First-principles data

r2SCAN+rVV10 gives Nb(100) on top of Sr3SiO(010) a shortest interatomic distance across the interface of 2.15 Å and an interfacial dipole of 1.80 eV.
r2SCAN+rVV10 gives a stack of two HgBi2S4 monolayers (remark: this method failed a lab check: normal stiffness) a normal traction–separation stiffness of 106.6 GPa/nm.
r2SCAN+rVV10 gives P63/mmc Be(0001) on Pnma LaYO3(110) a shortest interatomic distance across the interface of 1.62 Å and an interfacial dipole of 4.49 eV.
r2SCAN+rVV10 with HSE06 band edges predicts that LiAlSi(110) on top of tetragonal HfO2(100) has an Ev(LiAlSi) - Ev(HfO2) of 4.47 eV and an Ec(LiAlSi) - Ec(HfO2) of -1.37 eV.
r2SCAN+rVV10 gives Ta2C(10-10) on top of ScAlN2(100) [wurtzite (11-20)] a shortest interatomic distance across the interface of 2.09 Å and an interfacial dipole of -0.07 eV.
r2SCAN+rVV10 gives Cmc21 Si2N2O(110) on Fm-3m ScN(100) a W_sep of 1.70 J m-2, a shortest interatomic distance across the interface of 1.79 Å and an interfacial dipole of 2.34 eV.
r2SCAN+rVV10 predicts that TaON(100) on top of SiO2(001) [P41212] has a shortest interatomic distance across the interface of 1.65 Å and an interfacial dipole of -1.30 eV.
r2SCAN+rVV10 predicts that Sr3Sn2O7(100) on top of La2Si2O7(001) has a W_sep of 0.93 J m-2, a shortest interatomic distance across the interface of 1.89 Å and an interfacial dipole of -1.52 eV.
r2SCAN+rVV10 predicts that ZrN(100) on top of SrMg2Sb2(10-11) (remark: this method failed a lab check: work of separation) has a W_sep of 0.79 J m-2.
r2SCAN+rVV10 with dielectric-dependent hybrid r2SCAN band edges predicts that MgGeP2(101) on top of AgAlS2(101), coincidence cell 2 (remark: this method missed its lab check) has an Ev(MgGeP2) - Ev(AgAlS2) of 0.65 eV and an Ec(MgGeP2) - Ec(AgAlS2) of -0.89 eV.
r2SCAN+rVV10 gives ZrO2(−111) (baddeleyite structure) covered by Rh(001) (remark: this method failed a lab check: a work of adhesion's change between two substrates) a W_sep of 1.65 J m-2, an adhesion energy Wad (capped at twice the metal's surface energy) of 1.65 J m-2 and a wetting angle of 118 deg.
r2SCAN+rVV10 gives SiSe2(100) on top of LaInO3(110) a W_sep of 0.22 J m-2, a shortest interatomic distance across the interface of 2.60 Å and an interfacial dipole of 0.29 eV.
r2SCAN+rVV10 predicts that trigonal Si3N4(10-10) on top of Nb(110) (remark: an idealized interface; this method failed its lab check) has an inverse areal capacitance of the interface with ions free to relax of -0.3 m²/F and a relaxed-ion EOT penalty of -0.1 Å.
r2SCAN+rVV10 gives Nb2C(0001) (anti-CdI2 structure) covered by Mo(110) a W_sep of 5.32 J m-2, an adhesion energy Wad (capped at twice the metal's surface energy) of 5.32 J m-2, a wetting angle of 55 deg and a metal–substrate distance of 2.41 Å.
r2SCAN+rVV10 with dielectric-dependent hybrid r2SCAN band edges predicts that Ga2AsP(112) [zincblende (110)] on top of AlInP2(112) [zincblende (110)], coincidence cell 2 (remark: not checked against measurements) has an Ev(Ga2AsP) - Ev(AlInP2) of 0.50 eV and an Ec(Ga2AsP) - Ec(AlInP2) of -0.02 eV.
r2SCAN+rVV10 predicts that P63/mmc TaS2(0001) on R-3 MgPSe3(0001) (remark: this method failed a lab check: work of separation) has a W_sep of 0.29 J m-2.
r2SCAN+rVV10 with HSE06 band edges predicts that the Zr3O(10-11)/GeSe(001) contact (remark: this method failed a lab check: a barrier's change between two metals on one substrate) has an n-type barrier height of 0.80 eV and a p-type barrier height of 0.53 eV.
r2SCAN+rVV10 gives monolayer HfSSe stacked on monolayer ZrS2 an adhesion energy of 13.79 meV Å⁻², a d_int of 3.335 Å and an interfacial dipole of -0.037 eV.
r2SCAN predicts that the Mg5Ga2/AlN(0001) interface has an interface energy of 1.46 J m-2.
r2SCAN+rVV10 with HSE06 band edges gives CoAl(110) on NaF(001) (rock salt structure) an n-type barrier height of 3.75 eV.
HSE06 + spin-orbit coupling gives Zn0.8125Mg0.1875S0.0625Se0.9375/Ge0.9375Sn0.0625 on GaAs(110) (remark: this method failed a lab check: barrier for electrons) an Ec(Ge0.9375Sn0.0625) - Ec(Zn0.8125Mg0.1875S0.0625Se0.9375) of -0.197 eV.
r2SCAN+rVV10 gives TiSi2(111) [Fddd] on top of monoclinic HfO2(11-1) a shortest interatomic distance across the interface of 1.68 Å and an interfacial dipole of 0.98 eV.
r2SCAN with hybrid band edges predicts that the Sc0.7Er0.3O1.5–GaN interface (remark: a learned potential made the glass; 4f levels left out) has a hole tunneling barrier of 1.058 eV.
r2SCAN with HSE06 band edges predicts that ScCu2Ga on 4H-SiC(0001) (remark: this method failed its lab check) has an n-type barrier height of 1.44 eV and a p-type barrier height of 1.69 eV.
r2SCAN+rVV10 with HSE06 band edges predicts that the AlTi4N3(0001)/triclinic HfZrO4(001) [baddeleyite (001)] contact (remark: this method failed a lab check: a barrier's change between two metals on one substrate) has an n-type barrier height of 1.08 eV and a p-type barrier height of 4.29 eV.
HSE06 + spin-orbit coupling gives In0.875Al0.125P0.25Sb0.75/MgSe0.25Te0.75 on CdSe0.5625Te0.4375(110) an Ev(In0.875Al0.125P0.25Sb0.75) - Ev(MgSe0.25Te0.75) of 1.450 eV, a calculated bandgap of In0.875Al0.125P0.25Sb0.75 of 0.400 eV and a calculated bandgap of MgSe0.25Te0.75 of 2.841 eV.
r2SCAN+rVV10 gives Pmmn RuB2(110) on P-43m Cu3TaSe4(110) a shortest interatomic distance across the interface of 2.03 Å and an interfacial dipole of 1.33 eV.
HSE06 + spin-orbit coupling predicts that GaSb/Al0.3125Ga0.6875P0.125Sb0.875 on GaSb(001) has an Ec(Al0.3125Ga0.6875P0.125Sb0.875) - Ec(GaSb) of 0.167 eV, an Ev(GaSb) - Ev(Al0.3125Ga0.6875P0.125Sb0.875) of 0.167 eV, a calculated bandgap of GaSb of 0.589 eV and a calculated bandgap of Al0.3125Ga0.6875P0.125Sb0.875 of 0.923 eV.
r2SCAN with HSE06 band edges predicts that HfO2 with a crystalline V3TiN4 metal gate (remark: a learned potential made the glass; doubtful) has a p-type barrier height of 4.018 eV.
r2SCAN+rVV10 with HSE06 band edges gives monolayer MoSe2 on Zn(0001) (remark: this method failed a lab check: a barrier's change between two contacts, against spectra) an n-type barrier height of 0.61 eV and a p-type barrier height of 1.195 eV.
r2SCAN+rVV10 predicts that RuO2(110) (rutile structure) covered by Pd(001) has a W_sep of 1.99 J m-2, an adhesion energy Wad (capped at twice the metal's surface energy) of 1.99 J m-2, a wetting angle of 93 deg and a metal–substrate distance of 1.51 Å.
r2SCAN predicts that the Mg2Er/AlN(000-1) interface has an interface energy of 1.23 J m-2.